At the r2SCAN+rVV10 with HSE06 band edges level, monolayer MoSe2 on TaC(100) (remark: this method failed a lab check: a barrier's change between two contacts, against spectra) shows an electron Schottky barrier of 0.309 eV and a hole Schottky barrier of 1.50 eV.
At the r2SCAN+rVV10 with HSE06 band edges level, the R-3c Ga2O3(01-12)/I-42d CuBS2(101) interface shows a valence band step from CuBS2 to Ga2O3 of -2.21 eV and a conduction band step from CuBS2 to Ga2O3 of -0.314 eV.
At the r2SCAN+rVV10 level, P-4m2 Si3Ge(110) [diamond structure (100)]/Pm-3m PbTiO3(100) shows an interface separation energy of 1.66 J/m2, a minimum distance across the interface d_min of 1.64 Å and an interfacial dipole energy of 0.742 eV.
According to r2SCAN+rVV10 with HSE06 band edges, the P4_2/mnm MgF2(101)/P2_1/c ZrO2(110) interface has a valence band step from ZrO2 to MgF2 of -2.94 eV and a conduction band step from ZrO2 to MgF2 of 1.49 eV.
According to r2SCAN, Sr3Mo4O12 (Im-3m) has a formation enthalpy of -2.58 eV/atom.
At the r2SCAN+rVV10 level, P4/mmm MnIr(110)/R-3c Al2O3(11-23) (remark: this method failed a lab check: work of separation) shows an interface separation energy of 2.38 J/m2.
At the r2SCAN+rVV10 with HSE06 band edges level, the P4/nmm PbClF(001)/P4/nmm BiOI(001) interface shows a valence band step from BiOI to PbClF of -0.794 eV and a conduction band step from BiOI to PbClF of 1.48 eV.
At the r2SCAN+rVV10 level, P2_1/m MoTe2(001)/Fm-3m Cs2PbCl6(111) (remark: this method failed a lab check: work of separation) shows an interface separation energy of 0.289 J/m2.
At the r2SCAN level, Zn4Sb2O9 (P-3c1) shows a net spin moment of 0.00 μ_B/atom.
According to r2SCAN+rVV10 with HSE06 band edges, the Pnma CaTiO3(001)/Pnma GdAlO3(100) interface, lattice match 4 (remark: 4f levels left out) has a valence band step from GdAlO3 to CaTiO3 of -0.166 eV and a conduction band step from GdAlO3 to CaTiO3 of -3.08 eV.
According to r2SCAN+rVV10 with HSE06 band edges, the R-3m PdCoO2(01-12)/F-43m BAs(110) interface (remark: this method failed a lab check: a barrier's change between two metals on one substrate) has an electron Schottky barrier of 1.09 eV and a hole Schottky barrier of 0.663 eV.
According to r2SCAN, YKC3 (Pmmn) has a mass of Mg taken up in step 1 relative to initial sample mass of 162.5 %.
At the r2SCAN+rVV10 with HSE06 band edges level, the Ia-3 Tm2O3(110)/Fd-3m Si(110) interface (remark: 4f levels left out) shows a valence band step from Si to Tm2O3 of -3.84 eV and a conduction band step from Si to Tm2O3 of 0.690 eV.
At the r2SCAN level, the Rh4ScSi2 (410) surface (Pnma) shows a surface formation energy of 1.93 J/m2.
At the r2SCAN+rVV10 with HSE06 band edges level, the P6/mmm YCu5(0001)/F-43m GaSb(100) interface, lattice match 4 (remark: this method failed a lab check: a barrier's change between two metals on one substrate) shows an electron Schottky barrier of 0.668 eV and a hole Schottky barrier of -0.0541 eV.
According to r2SCAN, Ta3C (C2/m) has a bulk modulus B0 of 237 GPa.
At the r2SCAN+rVV10 level, Pnma LaCrO3(001)/R3m BaTiO3(11-20), lattice match 2 shows an interface separation energy of 3.19 J/m2, a minimum distance across the interface d_min of 1.95 Å and an interfacial dipole energy of 0.136 eV.
At the r2SCAN+rVV10 level, Fm-3m TbAs(100) on Fm-3m SrS(100) (remark: this method failed a lab check: work of separation) shows an interface separation energy of 1.37 J/m2.
According to PBEsol, Ru2La2Si2O (P-4m2) has a modulus of rigidity (G) of 43 GPa and a tensile modulus of 111 GPa.
According to r2SCAN+rVV10, P6_3/mmc Mg(0001)/I4_1md TaP(103) has an interface separation energy of 1.69 J/m2, a minimum distance across the interface d_min of 2.46 Å and a V_CPD of -1.11 eV.
According to r2SCAN+rVV10 with HSE06 band edges, Fm-3m Al(100) on C2/c NdB3O6(10-1) (remark: this method failed a lab check: a barrier's change between two metals on one substrate; 4f levels left out) has an electron Schottky barrier of 3.54 eV and a hole Schottky barrier of 3.91 eV.
At the r2SCAN+rVV10 level, Fm-3m CeO2(111) on C2221 Y3TaO7(110) shows an interface separation energy of 2.06 J/m2, a minimum distance across the interface d_min of 2.21 Å and an interfacial dipole energy of 0.450 eV.
At the r2SCAN+rVV10 level, Fm-3m Co2FeAl(100)/Fm-3m CaS(100) shows a minimum distance across the interface d_min of 2.49 Å and an interfacial dipole energy of 1.51 eV.
At the r2SCAN+rVV10 level, a Cr(110)/NaTaO3(001) stack (remark: this method failed a lab check: a work of adhesion's change between two substrates) shows a work of interfacial separation per unit area of 1.88 J/m2, a W_adh (upper limit 2 × metal surface energy) of 1.88 J/m2 and a Young's contact angle of 114 deg.